Computed values

1. rutile tin dioxide: DFT (r2SCAN) (remark: without LO-TO splitting) highest optical phonon frequency at Γ 763 cm⁻¹ [experimental value: highest zone-centre phonon 782 cm⁻¹ (rutile, single crystal, B2g, Raman active)]